First-principles data

the aqueous-phase reaction of OH⁻ with Ge(GeH₃)(OH)₂-GeH₃ (Ge cluster model) that breaks the Ge-Ge bond (1 further explicit water, etchant at 1 mol/L, associative path) was studied in LC-ωPBE-D3(BJ)/SMD//B3LYP-D4 (remark: this method missed its lab check; with so few waters the separated reactants lie too high, so the etchant seems too reactive), where its Gibbs free energy of the product complex relative to the separated reactants at 25 °C equals -10.5 kJ mol⁻¹.
The etch step (*N)(*O)2Si(NH2) + HF(g) → (*O)2SiF(NH2) + *NH (HF breaking the Si-N back bond) on amorphous Si₂N₂O surface bearing 1.7 NH₂ groups, 3.4 OH groups and 3.4 NH groups per square nanometer (at the Si that starts bonded to O at 1.63, O at 1.64, N at 1.71 and N at 1.72 Å, whose 1.72 Å bond breaks, 1.18 nm² cell) was studied in r2SCAN+rVV10 (remark: one patch of a glass that a learned potential made; one site of one small amorphous model; the surface is metastable, as it has a lower form), where its ZPE correction to the activation energy from the adsorbed state equals -0.08 eV, its ΔZPE (separated reactants → TS) equals 0.01 eV and its ZPE(adsorbed reactant state) − ZPE(separated reactants) equals 0.09 eV.